hybrid DFT (HSE06) run on K3ScTa2O9 [P-3m1], neutral missing Ta atom, 30-atom supercell, referenced to the pure elements (remark: doubtful: it includes the strain energy of another functional's geometry) finished: defect formation enthalpy ΔH_f = 17.86 eV
hybrid DFT (HSE06) run on Sr2Rh3PtGa4 [P-4m2], neutral Ga vacancy (site 2 of 3), 30-atom cell, from the pure elements (remark: doubtful: it includes the strain energy of another functional's geometry) finished: defect formation enthalpy ΔH_f = 2.14 eV
hybrid DFT (HSE06) run on MgRuCoGe [F-43m], neutral Ge antisite on the Mg site, 32-atom supercell, referenced to the pure elements (remark: doubtful: it includes the strain energy of another functional's geometry) finished: defect formation enthalpy ΔH_f = -0.94 eV
r2SCAN+D3(BJ) run on Sr2Au4ZnSi3 [P-4m2], neutral Si antisite on the Au site (site 1 of 3), 30-atom supercell, referenced to the pure elements finished: defect formation enthalpy ΔH_f = 0.74 eV